DFT results

1. chromium niobium sulfide (CrNb3S6) (P6322, hexagonal), biaxially strained by +1.5% in the (10-10) plane: GGA-PBEsol spin polarisation near the Fermi level 59.48 %, largest spin moment on one atom 2.541 μB, mean in-plane stress, positive in tension 2.881 GPa
2. bcc iron (Im-3m, cubic), (001) biaxial strain, ε∥ = +2%, ε⊥ = 0: GGA-PBE (remark: doubtful) spin polarisation near the Fermi level 39.31 %, energy relative to the unstrained cell 10.49 meV/atom
3. La2MoN2O2 (P-6m2): GGA-PBEsol (remark: doubtful) spin polarisation near the Fermi level -18.90 %, largest spin moment on one atom 0.803 μB
4. Mn3AlB (Pm-3m), at 10 GPa: GGA-PBE (remark: doubtful) spin polarisation near the Fermi level -39.06 %
5. CrTiNbN3 (P3m1): GGA-PBE spin polarisation near the Fermi level -7.11 %, largest spin moment on one atom 2.360 μB
6. TiVHg (I4mm), on the lattice of ScVHg: GGA-PBEsol spin polarisation near the Fermi level 5.40 %, largest spin moment on one atom 0.610 μB
7. intermetallic Nd2Au2GaBi (P-6m2, hexagonal): GGA-PBEsol spin polarisation near the Fermi level 86.37 %, largest spin moment on one atom 3.405 μB
8. vanadium diselenide, two-dimensional structure: GGA-PBEsol spin polarisation near the Fermi level -10.89 %
9. cubic perovskite barium ruthenate, uniaxial strain ε = +1% along [111]: revPBE spin polarisation near the Fermi level -0.74 %
10. La438 (I4/mmm, tetragonal), biaxially strained by -1% in the (001) plane: revPBE spin polarisation near the Fermi level -37.68 %, largest spin moment on one atom 0.521 μB
11. intermetallic Mo2RhCoAl4 (R-3m, rhombohedral), at 12 GPa: GGA-PBEsol (remark: doubtful) spin polarisation near the Fermi level -51.79 %
12. intermetallic Co2PdNi4 (R-3m, rhombohedral): GGA-PBE spin polarisation near the Fermi level -74.81 %, largest spin moment on one atom 1.800 μB
13. lanthanum scandium iron oxide (La2ScFeO6) (P4/mmm, tetragonal), with the lattice vectors of La2ScAlO6: GGA-PBEsol (remark: doubtful) spin polarisation near the Fermi level -78.47 %, largest spin moment on one atom 2.097 μB
14. tantalum chromium carbide (Ta4CrC5) (R-3m, rhombohedral), biaxially strained by -1.5% in the (10-10) plane: GGA-PBEsol spin polarisation near the Fermi level 16.61 %, mean in-plane stress, positive in tension -10.17 GPa
15. lithium ruthenium palladium oxide (Li3Ru3PdO8) (R-3m, rhombohedral), with the lattice vectors of Li3Fe3PdO8: GGA-PBEsol spin polarisation near the Fermi level -51.45 %, largest spin moment on one atom 0.703 μB
16. copper zinc tin oxide (Cu2ZnSnO4) (P-3m1, trigonal), biaxially strained by -1.6% in the (0001) plane: GGA-PBEsol spin polarisation near the Fermi level -42.25 %, largest spin moment on one atom 0.174 μB, mean in-plane stress, positive in tension -2.276 GPa
17. potassium lanthanum chromium oxide (KLaCr2O6) (P4/mmm, tetragonal): WC (remark: doubtful) spin polarisation near the Fermi level 99.92 %
18. intermetallic RuCo2Ni (P4/mmm, tetragonal): GGA-PBE (remark: doubtful) spin polarisation near the Fermi level 4.85 %, largest spin moment on one atom 1.452 μB
19. vanadium aluminum selenide (V4AlSe8) (F-43m, cubic), with the lattice vectors of V4AlS8: r²SCAN (remark: doubtful: the average over energy may be far from the value at the Fermi level itself, and can even change the other way) spin polarisation near the Fermi level -56.87 %
20. intermetallic Mg4CePtAg2 (R-3m, rhombohedral): GGA-PBEsol spin polarisation near the Fermi level 63.29 %, largest spin moment on one atom 0.781 μB
21. CeAuSn (P63mc), +1% uniaxial strain along [0001]: GGA-PBEsol spin polarisation near the Fermi level 93.29 %, largest spin moment on one atom 0.862 μB, energy relative to the unstrained cell 0.507 meV/atom, uniaxial stress, positive in tension 0.570 GPa
22. Fe4Co (Fmmm), +2% biaxial strain in the (001) plane, other dimensions held: GGA-PBEsol spin polarisation near the Fermi level -5.60 %, largest spin moment on one atom 2.556 μB, mean in-plane stress, positive in tension 8.098 GPa
23. intermetallic BaCaMn2Bi4 (P4mm, tetragonal): r²SCAN (remark: not the ground state) spin polarisation near the Fermi level -22.40 %, largest spin moment on one atom 4.085 μB
24. strontium titanium ruthenium oxide (Sr2TiRuO6) (P4/mmm, tetragonal): LDA (VWN) (remark: doubtful) spin polarisation near the Fermi level 12.74 %, largest spin moment on one atom 0.210 μB
25. intermetallic CePd2Ga2 (P4/nmm, tetragonal), biaxially strained by +0.75% in the (110) plane: GGA-PBEsol spin polarisation near the Fermi level 46.85 %, largest spin moment on one atom 0.570 μB, energy relative to the unstrained cell 0.160 meV/atom, mean in-plane stress, positive in tension 0.406 GPa
26. intermetallic IrCo2CuAl2 (P-4m2, tetragonal): GGA-PBEsol (remark: not the ground state) spin polarisation near the Fermi level -44.92 %, largest spin moment on one atom 1.166 μB
27. Heusler TiCo2Sn (Fm-3m, cubic), at 1.5 GPa: GGA-PBE (remark: doubtful: the average over energy may be far from the value at the Fermi level itself, and can even change the other way) spin polarisation near the Fermi level 74.89 %
28. Cr2MnP3 (P-3m1): GGA-PBEsol spin polarisation near the Fermi level 8.73 %, largest spin moment on one atom 1.285 μB
29. intermetallic Mn3Co3Pt2 (P4mm, tetragonal), biaxially strained by -1% in the (001) plane: GGA-PBE (remark: not the ground state) spin polarisation near the Fermi level -32.06 %, largest spin moment on one atom 3.455 μB, mean in-plane stress, positive in tension -1.952 GPa
30. B2 TiCu (Pm-3m, cubic), initial space group P4/mmm: GGA-PBE spin polarisation near the Fermi level -9.37 %, largest spin moment on one atom 0.815 μB
31. tungsten titanium vanadium oxide (W2TiVO8) (Immm, orthorhombic), biaxially strained by +2.4% in the (001) plane: GGA-PBE (remark: not the ground state) spin polarisation near the Fermi level 26.69 %, mean in-plane stress, positive in tension 12.47 GPa
32. titanium chromium aluminum nitride (Ti2Cr2AlN3) (P63mc, hexagonal), (0001) biaxial strain, ε∥ = -4.5%, ε⊥ = 0: GGA-PBE (remark: doubtful: a reported test of magnetic order or of stability may not show what is said of it) spin polarisation near the Fermi level 25.95 %, largest spin moment on one atom 2.177 μB